Compound; Symmetry; Case; Method; Lattice constant a [Å]; Lattice constant c [Å]; Density [g/cm³]; Mean distance to the nearest neighbour [Å]; Shortest distance from Ga to its first shell of neighbours [Å]; Longest distance from Ga to its first shell of neighbours [Å]
AlGa3B4N4P4; P-6m2; +2% biaxial strain in the (0001) plane; PBE+D3(BJ); 6.505; 6.658; 3.127; 1.871; 1.887; 1.892